formula; case; functional; remark; result
polar orthorhombic (Pca2_1) ZrO2, La on 6.25% of cation sites, Ge on 3.12% of cation sites, compensating O vacancies on 1.56% of O sites; zero stress, single Zr29La2GeO63 SQS, single domain, axis 1 ∥ long axis, axis 3 ∥ P (fluorite reference); DFT-r2SCAN; not checked against measurements; "piezoelectric tensor element e33 -0.98 C m⁻²; piezoelectric tensor element e31 -1.25 C m⁻²; piezoelectric tensor element e32 -1.41 C m⁻²; piezoelectric tensor element e15 0.21 C m⁻²; piezoelectric tensor element e24 0.60 C m⁻²"
wurtzite AlN co-doped with Mg (16.7% of cation sites) and Ta (8.33% of cation sites); (0001)-oriented film at -1% biaxial strain, single Al36Mg8Ta4N48 special quasirandom structure, monodomain; DFT (LDA); not checked against measurements; "piezoelectric tensor element e33 1.73 C m⁻²; piezoelectric tensor element e31 -0.68 C m⁻²; piezoelectric tensor element e15 -0.39 C m⁻²; e31,f -1.37 C m⁻²"
polar orthorhombic (Pca21) HfO2 with Ba on 3.12% of the cation sites and compensating vacancies on 1.56% of the O sites; (111) film at -1% biaxial strain, one quasi-random Hf31BaO63 cell, single domain, axis 1 the long one and 3 along the polarization as counted from fluorite; DFT-r2SCAN; not checked against measurements; "piezoelectric tensor element e33 -1.43 C m⁻²; piezoelectric tensor element e31 -1.59 C m⁻²; piezoelectric tensor element e32 -1.64 C m⁻²; piezoelectric tensor element e15 -0.25 C m⁻²; piezoelectric tensor element e24 0.57 C m⁻²"
polar orthorhombic (Pca21) ZrO2 with S on 6.25% of the anion sites; fully relaxed (zero stress), Zr32O60S4 supercell, single ferroelectric domain, Voigt axes 1 ∥ long lattice vector and 3 ∥ P counted from fluorite; DFT (LDA); not checked against measurements; "piezoelectric tensor element e33 -2.04 C m⁻²; piezoelectric tensor element e31 -0.83 C m⁻²; piezoelectric tensor element e32 -2.22 C m⁻²; piezoelectric tensor element e15 -0.26 C m⁻²; piezoelectric tensor element e24 0.53 C m⁻²"
wz-Al0.83Sc0.17N with a cation-site La concentration of 2.08%; cell and ions relaxed to zero stress, one Al39Sc8LaN48 SQS cell, single ferroelectric domain; DFT-PBEsol; not checked against measurements; "piezoelectric tensor element e33 2.05 C m⁻²; piezoelectric tensor element e31 -0.69 C m⁻²; piezoelectric tensor element e15 -0.37 C m⁻²; e31,f -1.67 C m⁻²"
wurtzite GaN co-doped with Mg (8.33% of cation sites) and Zr (8.33% of cation sites); (0001)-oriented film at -2% biaxial strain, single Ga40Mg4Zr4N48 special quasirandom structure, monodomain; DFT-r2SCAN; not checked against measurements; "piezoelectric tensor element e33 0.85 C m⁻²; piezoelectric tensor element e31 -0.64 C m⁻²; piezoelectric tensor element e15 -0.41 C m⁻²; e31,f -0.90 C m⁻²"
Dy-substituted polar orthorhombic HfO2 with Dy on 18.8% of cation sites and 4.69% of the O sites vacant to compensate it; zero stress, single Hf26Dy6O61 SQS, single domain, axis 1 ∥ long axis, axis 3 ∥ P (fluorite reference); DFT-HSE06; "not checked against measurements; the polar phase is strongly distorted"; "piezoelectric tensor element e33 -0.19 C m⁻²; piezoelectric tensor element e31 0.08 C m⁻²; piezoelectric tensor element e32 -0.18 C m⁻²; piezoelectric tensor element e15 0.20 C m⁻²; piezoelectric tensor element e24 0.58 C m⁻²"
germanium-doped wurtzite AlN (18.8% of the cation sites) with 6.25% compensating cation vacancies; cell and ions relaxed to zero stress, one Al36Ge9N48 SQS cell, single ferroelectric domain; DFT-HSE06; not checked against measurements; "piezoelectric tensor element e33 1.49 C m⁻²; piezoelectric tensor element e31 -0.61 C m⁻²; piezoelectric tensor element e15 -0.31 C m⁻²; e31,f -1.04 C m⁻²"
titanium-doped wurtzite Al0.67Sc0.33N (12.5% of the cation sites) with 4.17% compensating cation vacancies; cell and ions relaxed to zero stress, one Al24Sc16Ti6N48 SQS cell, single ferroelectric domain; r2SCAN+rVV10; not checked against measurements; "piezoelectric tensor element e33 3.58 C m⁻²; piezoelectric tensor element e31 -0.66 C m⁻²; piezoelectric tensor element e15 -0.10 C m⁻²; e31,f -4.06 C m⁻²"
polar orthorhombic (Pca21) Hf0.5Zr0.5O2 with Ga on 18.8% of the cation sites and compensating vacancies on 4.69% of the O sites; stress-free, one quasi-random Hf13Zr13Ga6O61 cell, single domain, axis 1 the long one and 3 along the polarization as counted from fluorite; DFT (LDA); not checked against measurements; "piezoelectric tensor element e33 -1.47 C m⁻²; piezoelectric tensor element e31 -0.46 C m⁻²; piezoelectric tensor element e32 -0.93 C m⁻²; piezoelectric tensor element e15 0.09 C m⁻²; piezoelectric tensor element e24 0.54 C m⁻²"
wz-GaN with a cation-site Sc concentration of 33.3%; (0001)-oriented film at -2% biaxial strain, single Ga32Sc16N48 special quasirandom structure, monodomain; DFT-r2SCAN; not checked against measurements; "piezoelectric tensor element e33 1.01 C m⁻²; piezoelectric tensor element e31 -0.60 C m⁻²; piezoelectric tensor element e15 -0.37 C m⁻²; e31,f -1.06 C m⁻²"
wurtzite AlN with Ca on 8.33% of the cation sites and Ti on 8.33% of the cation sites; (0001) film at +3% biaxial strain, one quasi-random Al40Ca4Ti4N48 cell, single domain; r2SCAN+rVV10; not checked against measurements; "piezoelectric tensor element e33 2.47 C m⁻²; piezoelectric tensor element e31 -0.41 C m⁻²; piezoelectric tensor element e15 -0.12 C m⁻²; e31,f -1.67 C m⁻²"
wurtzite GaN co-doped with Ca (16.7% of cation sites) and Ti (16.7% of cation sites); (0001)-oriented film at +2% biaxial strain, single Ga32Ca8Ti8N48 special quasirandom structure, monodomain; DFT-r2SCAN; not checked against measurements; "piezoelectric tensor element e33 1.41 C m⁻²; piezoelectric tensor element e31 -0.22 C m⁻²; piezoelectric tensor element e15 -0.12 C m⁻²; e31,f -0.87 C m⁻²"
Y-substituted polar orthorhombic Hf0.5Zr0.5O2 with Y on 12.5% of cation sites and 3.12% of the O sites vacant to compensate it; film orientation (111), biaxial strain -2%, alloy model: one Hf14Zr14Y4O62 SQS, domain state: single, tensor axes: 1 = long axis, 3 = P direction from the fluorite reference; DFT-PBEsol; not checked against measurements; "piezoelectric tensor element e33 -1.00 C m⁻²; piezoelectric tensor element e31 -0.13 C m⁻²; piezoelectric tensor element e32 -1.05 C m⁻²; piezoelectric tensor element e15 0.16 C m⁻²; piezoelectric tensor element e24 0.76 C m⁻²"
La-substituted polar orthorhombic HfO2 with La on 6.25% of cation sites and 1.56% of the O sites vacant to compensate it; film orientation (001), biaxial strain +2%, alloy model: one Hf30La2O63 SQS, domain state: single, tensor axes: 1 = long axis, 3 = P direction from the fluorite reference; r2SCAN+rVV10; not checked against measurements; "piezoelectric tensor element e33 -2.12 C m⁻²; piezoelectric tensor element e31 -3.12 C m⁻²; piezoelectric tensor element e32 -1.95 C m⁻²; piezoelectric tensor element e15 -0.72 C m⁻²; piezoelectric tensor element e24 0.33 C m⁻²"
wurtzite GaN co-doped with Zn (8.33% of cation sites) and Ge (8.33% of cation sites); cell and ions relaxed to zero stress, one Ga40Zn4Ge4N48 SQS cell, single ferroelectric domain; DFT (LDA); not checked against measurements; "piezoelectric tensor element e33 0.79 C m⁻²; piezoelectric tensor element e31 -0.47 C m⁻²; piezoelectric tensor element e15 -0.31 C m⁻²; e31,f -0.67 C m⁻²"
wurtzite ZnO co-doped with Li (25% of cation sites) and Sc (25% of cation sites); cell and ions relaxed to zero stress, one Zn24Li12Sc12O48 SQS cell, single ferroelectric domain; DFT (LDA); not checked against measurements; "piezoelectric tensor element e33 2.92 C m⁻²; piezoelectric tensor element e31 -0.61 C m⁻²; piezoelectric tensor element e15 -0.29 C m⁻²; e31,f -3.47 C m⁻²"
wurtzite Al0.67Sc0.33N with B on 8.33% of the cation sites; (0001) film at -2% biaxial strain, one quasi-random Al28Sc16B4N48 cell, single domain; DFT-PBEsol; not checked against measurements; "piezoelectric tensor element e33 1.70 C m⁻²; piezoelectric tensor element e31 -0.79 C m⁻²; piezoelectric tensor element e15 -0.38 C m⁻²; e31,f -1.81 C m⁻²"
wurtzite AlN with In on 8.33% of the cation sites and Lu on 8.33% of the cation sites; stress-free, one quasi-random Al40In4Lu4N48 cell, single domain; r2SCAN+rVV10; not checked against measurements; "piezoelectric tensor element e33 1.56 C m⁻²; piezoelectric tensor element e31 -0.62 C m⁻²; piezoelectric tensor element e15 -0.34 C m⁻²; e31,f -1.16 C m⁻²"
wurtzite AlN co-doped with Be (16.7% of cation sites) and Si (16.7% of cation sites); cell and ions relaxed to zero stress, one Al32Be8Si8N48 SQS cell, single ferroelectric domain; DFT (LDA); not checked against measurements; "piezoelectric tensor element e33 1.48 C m⁻²; piezoelectric tensor element e31 -0.50 C m⁻²; piezoelectric tensor element e15 -0.27 C m⁻²; e31,f -0.93 C m⁻²"
Be-substituted polar orthorhombic Hf0.5Zr0.5O2 with Be on 9.38% of cation sites and 4.69% of the O sites vacant to compensate it; zero stress, single Zr15Hf14Be3O61 SQS, single domain, axis 1 ∥ long axis, axis 3 ∥ P (fluorite reference); DFT-r2SCAN; not checked against measurements; "piezoelectric tensor element e33 -0.80 C m⁻²; piezoelectric tensor element e31 -1.21 C m⁻²; piezoelectric tensor element e32 -1.11 C m⁻²; piezoelectric tensor element e15 -0.06 C m⁻²; piezoelectric tensor element e24 0.42 C m⁻²"
wz-ZnO with a cation-site Mg concentration of 58.3%; cell and ions relaxed to zero stress, one Mg28Zn20O48 SQS cell, single ferroelectric domain; DFT-r2SCAN; not checked against measurements; "piezoelectric tensor element e33 1.53 C m⁻²; piezoelectric tensor element e31 -0.64 C m⁻²; piezoelectric tensor element e15 -0.44 C m⁻²; e31,f -1.53 C m⁻²"
wurtzite-type Al0.75Sc0.25N containing O at 6.25% of anion sites and charge-balancing cation vacancies at 2.08% of cation sites; (0001)-oriented film at -3% biaxial strain, single Al35Sc12N45O3 special quasirandom structure, monodomain; r2SCAN+rVV10; not checked against measurements; "piezoelectric tensor element e33 1.33 C m⁻²; piezoelectric tensor element e31 -0.79 C m⁻²; piezoelectric tensor element e15 -0.49 C m⁻²; e31,f -1.31 C m⁻²"
Mg-substituted polar orthorhombic HfO2 with Mg on 3.12% of cation sites and 1.56% of the O sites vacant to compensate it; film orientation (111), biaxial strain -1%, alloy model: one Hf31MgO63 SQS, domain state: single, tensor axes: 1 = long axis, 3 = P direction from the fluorite reference; DFT-r2SCAN; not checked against measurements; "piezoelectric tensor element e33 -1.26 C m⁻²; piezoelectric tensor element e31 -1.47 C m⁻²; piezoelectric tensor element e32 -1.40 C m⁻²; piezoelectric tensor element e15 -0.24 C m⁻²; piezoelectric tensor element e24 0.62 C m⁻²"
polar orthorhombic (Pca21) HfO2 with Al on 12.5% of the cation sites and Nb on 12.5% of the cation sites; stress-free, one quasi-random Hf24Al4Nb4O64 cell, single domain, axis 1 the long one and 3 along the polarization as counted from fluorite; DFT (LDA); not checked against measurements; "piezoelectric tensor element e33 -1.56 C m⁻²; piezoelectric tensor element e31 -2.45 C m⁻²; piezoelectric tensor element e32 -1.63 C m⁻²; piezoelectric tensor element e15 -0.33 C m⁻²; piezoelectric tensor element e24 0.90 C m⁻²"
wz-GaN with a cation-site Sc concentration of 41.7%; cell and ions relaxed to zero stress, one Ga28Sc20N48 SQS cell, single ferroelectric domain; r2SCAN+rVV10; not checked against measurements; "piezoelectric tensor element e33 1.99 C m⁻²; piezoelectric tensor element e31 -0.58 C m⁻²; piezoelectric tensor element e15 -0.24 C m⁻²; e31,f -1.86 C m⁻²"
wz-AlN with a cation-site In concentration of 33.3%; (0001)-oriented film at 0% biaxial strain, single Al32In16N48 special quasirandom structure, monodomain; DFT-r2SCAN; not checked against measurements; "piezoelectric tensor element e33 1.26 C m⁻²; piezoelectric tensor element e31 -0.57 C m⁻²; piezoelectric tensor element e15 -0.37 C m⁻²; e31,f -0.96 C m⁻²"
wurtzite AlN co-doped with Mg (8.33% of cation sites) and Ti (8.33% of cation sites); (0001)-oriented film at -3% biaxial strain, single Al40Mg4Ti4N48 special quasirandom structure, monodomain; DFT-r2SCAN; not checked against measurements; "piezoelectric tensor element e33 1.13 C m⁻²; piezoelectric tensor element e31 -0.74 C m⁻²; piezoelectric tensor element e15 -0.47 C m⁻²; e31,f -1.08 C m⁻²"
wurtzite GaN with Lu on 33.3% of the cation sites; stress-free, one quasi-random Ga32Lu16N48 cell, single domain; DFT-PBEsol; not checked against measurements; "piezoelectric tensor element e33 1.71 C m⁻²; piezoelectric tensor element e31 -0.55 C m⁻²; piezoelectric tensor element e15 -0.28 C m⁻²; e31,f -1.49 C m⁻²"
wurtzite GaN with Y on 33.3% of the cation sites; (0001) film at 0% biaxial strain, one quasi-random Ga32Y16N48 cell, single domain; DFT (LDA); not checked against measurements; "piezoelectric tensor element e33 1.99 C m⁻²; piezoelectric tensor element e31 -0.73 C m⁻²; piezoelectric tensor element e15 -0.39 C m⁻²; e31,f -1.87 C m⁻²"
wz-AlN with a cation-site In concentration of 8.33%; (0001)-oriented film at -1% biaxial strain, single Al44In4N48 special quasirandom structure, monodomain; DFT (LDA); not checked against measurements; "piezoelectric tensor element e33 1.37 C m⁻²; piezoelectric tensor element e31 -0.71 C m⁻²; piezoelectric tensor element e15 -0.45 C m⁻²; e31,f -1.11 C m⁻²"
polar orthorhombic (Pca21) HfO2 with La on 3.12% of the cation sites and Ta on 3.12% of the cation sites; zero stress, single Hf30LaTaO64 SQS, single domain, axis 1 ∥ long axis, axis 3 ∥ P (fluorite reference); r2SCAN+rVV10; not checked against measurements; "piezoelectric tensor element e33 -1.51 C m⁻²; piezoelectric tensor element e31 -1.77 C m⁻²; piezoelectric tensor element e32 -1.47 C m⁻²; piezoelectric tensor element e15 -0.25 C m⁻²; piezoelectric tensor element e24 0.67 C m⁻²"